Crystal	Space group	Case	Method	Density of electronic states g(E) within roughly 0.4 eV on either side of the Fermi level [states/eV per atom]
ZnAl3C3	R3m	neutral N interstitial, 28-atom cell	PBEsol	0.222